DFT results

Formula, Symmetry, System, Theory, Lowest q = 0 optical phonon frequency ν_opt (minus sign if imaginary) [cm^-1]
MgAuPtAl, "F-43m, No. 216", -, PET-OMat-S (machine-learned potential), 68.64
ZnSeF, "C2, No. 5", under biaxial strain of +1.6% in the (001) plane, HSE, 62.71